Calculated properties

transition-state theory on rev-vdW-DF2//r²SCAN+rVV10 gives the reaction Mo(cht)(CO)3 → Mo(cht)(CO)2* + CO* (Mo(cht)(CO)3 = tricarbonyl(cycloheptatriene)molybdenum) at a full inhibitor layer of acetylacetone (enol) (bound by Hacac → C5H7O2* + ½ H2; 3.4 per nm²) on bare TiN(100) slab (1.78 nm² slab cell, gas phase at 10 Pa) (remark: not checked against measurements; from a constrained structure, not a true saddle; its electronic state is in doubt; with estimated vibrations) a Arrhenius activation energy of the reaction from the adsorbed state (250 °C) of 4.50 eV and a log10 of the rate constant of the reaction from the adsorbed state in s⁻¹ (250 °C) of -32.6.
transition-state theory on HSE06-D3(BJ)//r²SCAN+rVV10 gives the reaction O-[C3H9Si]* + Si(NCO)4 → O-Si(NCO)3* + [C3H9Si]NCO at a full inhibitor layer of (dimethylamino)trimethylsilane (bound by SiMe3(NMe2) + H* → SiC3H9* + C2H7N; 2.8 per nm²) on amorphous SiO2 surface with an OH density of 4.1 nm⁻² (1.45 nm² slab cell, gas phase at 10 Pa) (remark: not checked against measurements; an unconfirmed saddle; one patch of a glass that a learned potential made; the slab has a lower form; with estimated vibrations) a Arrhenius activation energy of the reaction from the adsorbed state (250 °C) of 2.54 eV, a log10 of the rate constant of the reaction from the adsorbed state in s⁻¹ (250 °C) of -14.5, a log10 of the reverse rate constant in s⁻¹ (250 °C) of -11.7 and a log10 of the reaction probability per collision (250 °C) of -25.9.
transition-state theory on r²SCAN+rVV10 predicts that the reaction [C2H4S2]H* + Hf(NMe2)4 → [C2H4S2]Hf(NMe2)3* + HNMe2 (Hf(NMe2)4 = tetrakis(dimethylamido)hafnium) at a full inhibitor layer of 1,2-ethanedithiol (bound by ethanedithiol + OH* → C2H5S2* + H2O; 3.3 per nm²) on amorphous HfO2 surface with an OH density of 6.7 nm⁻² (1.19 nm² slab cell, gas phase at 10 Pa) (remark: not checked against measurements; one patch of a glass that a learned potential made; with estimated vibrations) has a Arrhenius activation energy of the reaction from the adsorbed state (250 °C) of 0.26 eV, a log10 of the prefactor of the reaction from the adsorbed state in s⁻¹ (250 °C) of 13.1, a log10 of the rate constant of the reaction from the adsorbed state in s⁻¹ (250 °C) of 10.6, a log10 of the reverse rate constant in s⁻¹ (250 °C) of 7.9 and a log10 of the reaction probability per collision (250 °C) of -2.2.